Calculated properties

- clean Pt(111) single-crystal surface, ordered monolayer of the thiol C11H25NS (R-SH → RS* + ½ H2, R = 11-aminoundecyl), surface density 3.75 molecules per nm², 1 in each cell: optB88-vdW on rev-vdW-DF2 geometries (remark: not checked against measurements; noisy by about 0.05 eV) work function Φ of the uncoated substrate 5.98 eV
- bare Ir(111), ordered monolayer of the phosphonic acid C12H24F3O3P (R-PO(OH)2 → RPO3H* + ½ H2, R = 12,12,12-trifluorododecyl), 3.14 molecules per nm², 1 per cell: BEEF-vdW on rev-vdW-DF2 geometries (remark: not checked against measurements) work function Φ of the uncoated substrate 5.72 eV
- clean Ag(111) single-crystal surface, ordered monolayer of the sulfonic acid C8H18O3S (R-SO3H → RSO3* + ½ H2, R = octyl), surface density 4.63 molecules per nm², 1 in each cell: optB88-vdW on rev-vdW-DF2 geometries (remark: not checked against measurements; noisy by about 0.05 eV) work function Φ of the uncoated substrate 4.80 eV
- clean Al(111) single-crystal surface, ordered monolayer of the carboxylic acid C13H10O2 (R-COOH → RCOO* + ½ H2, R = biphenyl-4-yl), surface density 3.63 molecules per nm², 1 in each cell: BEEF-vdW on rev-vdW-DF2 geometries (remark: not checked against measurements) work function Φ of the uncoated substrate 4.29 eV
- bare (110) surface of RuO2, ordered monolayer of the amine C8H19N (R-NH2 → RNH2*, R = octyl), surface density 2.55 molecules per nm², 1 in each cell: BEEF-vdW on rev-vdW-DF2 geometries (remark: not checked against measurements; r2SCAN+rVV10's magnetism here may be an artefact) work function Φ of the uncoated substrate 5.78 eV
- bare (110) surface of RuAl, ordered monolayer of the alcohol C12H26O (R-OH → RO* + ½ H2, R = dodecyl), surface density 5.32 molecules per nm², 2 in each cell: optB88-vdW on rev-vdW-DF2 geometries (remark: not checked against measurements; r2SCAN+rVV10's magnetism here may be an artefact; noisy by about 0.05 eV) work function Φ of the uncoated substrate 4.91 eV
- bare TiN(100), ordered monolayer of the alcohol C12H26O (R-OH → RO* + ½ H2, R = dodecyl), 4.48 molecules per nm², 2 per cell: optB88-vdW on rev-vdW-DF2 geometries (remark: not checked against measurements; noisy by about 0.05 eV) work function Φ of the uncoated substrate 3.19 eV
- clean Cu(110) single-crystal surface, ordered monolayer of the phosphonic acid C12H27O3P (R-PO(OH)2 → RPO3H* + ½ H2, R = dodecyl), surface density 4.46 molecules per nm², 2 in each cell: BEEF-vdW on rev-vdW-DF2 geometries (remark: not checked against measurements) work function Φ of the uncoated substrate 4.65 eV
- clean Ti(0001) single-crystal surface, ordered monolayer of the carboxylic acid C11H5F17O2 (R-COOH → RCOO* + ½ H2, R = 1H,1H,2H,2H-perfluorodecyl), surface density 3.37 molecules per nm², 1 in each cell: BEEF-vdW on rev-vdW-DF2 geometries (remark: not checked against measurements; r2SCAN+rVV10's magnetism here may be an artefact) work function Φ of the uncoated substrate 4.53 eV
- clean W(110) single-crystal surface, ordered monolayer of the carboxylic acid C8H8O2 (R-COOH → RCOO* + ½ H2, R = benzyl), surface density 4.72 molecules per nm², 2 in each cell: r2SCAN+rVV10 on rev-vdW-DF2 geometries (remark: not checked against measurements) work function Φ of the uncoated substrate 5.01 eV
- bare (110) surface of NiAl, ordered monolayer of the carboxylic acid C13H26O2 (R-COOH → RCOO* + ½ H2, R = dodecyl), surface density 4.33 molecules per nm², 1 in each cell: optB88-vdW on rev-vdW-DF2 geometries (remark: not checked against measurements; noisy by about 0.05 eV) work function Φ of the uncoated substrate 4.92 eV
- clean Pd(111) single-crystal surface, ordered monolayer of the amine C6H7N (R-NH2 → RNH2*, R = phenyl), surface density 4.36 molecules per nm², 2 in each cell: optB88-vdW on rev-vdW-DF2 geometries (remark: not checked against measurements; r2SCAN+rVV10's magnetism here may be an artefact; noisy by about 0.05 eV) work function Φ of the uncoated substrate 5.58 eV
- bare (100) surface of ZrN, ordered monolayer of the phosphonic acid C18H39O3P (R-PO(OH)2 → RPO3H* + ½ H2, R = octadecyl), surface density 4.77 molecules per nm², 1 in each cell: optB88-vdW on rev-vdW-DF2 geometries (remark: not checked against measurements; noisy by about 0.05 eV) work function Φ of the uncoated substrate 2.71 eV
- bare Mo(110), ordered monolayer of the sulfonic acid C6H6O3S (R-SO3H → RSO3* + ½ H2, R = phenyl), 4.09 molecules per nm², 2 per cell: optB88-vdW on rev-vdW-DF2 geometries (remark: not checked against measurements; noisy by about 0.05 eV) work function Φ of the uncoated substrate 4.85 eV
- bare Rh(111), ordered monolayer of the thiol C11H24S (R-SH → RS* + ½ H2, R = undecyl), 4.02 molecules per nm², 1 per cell: optB88-vdW on rev-vdW-DF2 geometries (remark: not checked against measurements; noisy by about 0.05 eV) work function Φ of the uncoated substrate 5.46 eV